optB86b-vdW run on ordered Ni2Ge0.75Si0.25 [Imm2], neutral vacancy on the Ni sublattice (VNi) (site 2 of 5), 36-atom cell finished: mean density of states in a window of roughly ±0.4 eV centred on E_F = 0.549 states/eV per atom
PBEsol run on GaMnPd5 [P4/mmm] finished: mean density of states in a window of roughly ±0.4 eV centred on E_F = 0.776 states/eV per atom, spin polarization near E_F = 7.85 %, largest single-site spin moment (m_max) = 3.847 μ_B
HSE06 run on MoNbTi [P3m1] finished: mean density of states in a window of roughly ±0.4 eV centred on E_F = 0.845 states/eV per atom
HSE06 run on InNTi2 [P63/mmc], B at the N position (BN), 1 in 8 finished: mean density of states in a window of roughly ±0.4 eV centred on E_F = 0.384 states/eV per atom
r²SCAN run on Ca9In4N [P-1], neutral vacancy on the Ca sublattice (VCa) (11-fold site), 28-atom cell finished: mean density of states in a window of roughly ±0.4 eV centred on E_F = 0.572 states/eV per atom
r²SCAN run on Hf3Si4Ta4Ti [Amm2] finished: mean density of states in a window of roughly ±0.4 eV centred on E_F = 0.459 states/eV per atom, ΔE_mix vs. I4/mmm TiTaSi and I4/mmm HfTaSi = 8.297 meV atom⁻¹
SCAN+rVV10 run on Au2PtZn [P4/mmm], In at the Au position (InAu), 1 in 16 finished: mean density of states in a window of roughly ±0.4 eV centred on E_F = 0.201 states/eV per atom
r²SCAN+SOC run on divanadium phosphide [Pnma], Mo at the vanadium position (Mo(V)) (13-fold site), 1 in 16 finished: mean density of states in a window of roughly ±0.4 eV centred on E_F = 0.766 states/eV per atom
HSE06 run on Pb2Ru [P4/mmm] finished: mean density of states in a window of roughly ±0.4 eV centred on E_F = 0.738 states/eV per atom
HSE12s run on Mg9CdAu6 [P1], middle pair (remark: doubtful) finished: mean density of states in a window of roughly ±0.4 eV centred on E_F = 0.286 states/eV per atom
HSE06 run on Y3Pt2Zn9 [C2/m], neutral Zn vacancy (8-fold site), 28-atom cell finished: mean density of states in a window of roughly ±0.4 eV centred on E_F = 0.401 states/eV per atom
SG4 run on L12 AuCu3 [Pm-3m], In substituting for Cu, 8.33% In finished: mean density of states in a window of roughly ±0.4 eV centred on E_F = 0.314 states/eV per atom
HSE06 run on AlY4Zn3 [Pmmm], Zr at the Y position (ZrY) (next to 2 Al and 6 Zn), 1 in 16 finished: mean density of states in a window of roughly ±0.4 eV centred on E_F = 0.562 states/eV per atom
PBEsol run on Mn7N2Pd [P4/mmm], Cl at the N position (ClN), 1 in 8 (remark: doubtful) finished: mean density of states in a window of roughly ±0.4 eV centred on E_F = 0.939 states/eV per atom, spin polarization near E_F = -19.47 %, net μ_spin per cell = 25.39 μ_B, largest single-site spin moment (m_max) = 2.993 μ_B
r²SCAN+rVV10 run on CoNi7 [P-6m2], neutral Ni vacancy (site 3 of 3), 24-atom cell finished: mean density of states in a window of roughly ±0.4 eV centred on E_F = 1.284 states/eV per atom, spin polarization near E_F = -77.41 %, net μ_spin per cell = 20.69 μ_B, largest single-site spin moment (m_max) = 2.099 μ_B
MS1 run on Al2Sn4Sr3 [C2/m], In at the Al position (InAl), 1 in 6 finished: mean density of states in a window of roughly ±0.4 eV centred on E_F = 0.216 states/eV per atom
rSCAN run on CoFeGaRu [F-43m] finished: mean density of states in a window of roughly ±0.4 eV centred on E_F = 0.587 states/eV per atom, spin polarization near E_F = -21.77 %, largest single-site spin moment (m_max) = 3.011 μ_B
optB88-vdW run on 1T-ZrTe2 [P-3m1], Mo substituting for Zr, 1 in 9 finished: mean density of states in a window of roughly ±0.4 eV centred on E_F = 0.381 states/eV per atom, spin polarization near E_F = 11.03 %, net μ_spin per cell = 2.208 μ_B, largest single-site spin moment (m_max) = 1.753 μ_B
rev-vdW-DF2 run on Ba2YAg3Bi4 [P-4m2], neutral Bi-on-Ag antisite (4-fold site), 30-atom cell finished: mean density of states in a window of roughly ±0.4 eV centred on E_F = 0.339 states/eV per atom
SOGGA11 run on Al8Mo3 [C2/m], Ga at the Al position (GaAl) (site 4 of 4), 1 in 24 (remark: doubtful: the average over energy may be far from the value at the Fermi level itself, and can even change the other way) finished: mean density of states in a window of roughly ±0.4 eV centred on E_F = 0.190 states/eV per atom
r²SCAN+D3(BJ) run on Pt3SSe3Te2 [Cm], Bi substituting for Te (site 2 of 2), 1 in 12 finished: mean density of states in a window of roughly ±0.4 eV centred on E_F = 0.209 states/eV per atom
r²SCAN run on Ba2InPd3 [R-3m], neutral vacancy on the Pd sublattice (VPd), 24-atom cell finished: mean density of states in a window of roughly ±0.4 eV centred on E_F = 0.559 states/eV per atom
PBEsol run on Rb2NiBr4Cl2 [I4/mmm], neutral Ni interstitial, 36-atom cell (remark: doubtful: the moment doesn't fit the electron count, so bands are partly filled on this k-mesh) finished: mean density of states in a window of roughly ±0.4 eV centred on E_F = 0.392 states/eV per atom, spin polarization near E_F = -6.23 %, net μ_spin per cell = 0.585 μ_B, largest single-site spin moment (m_max) = 0.315 μ_B
HSE06 run on Ga3N2Y7 [P2/m], Hg at the Ga position (HgGa) (12-fold site), 1 in 6 finished: mean density of states in a window of roughly ±0.4 eV centred on E_F = 0.310 states/eV per atom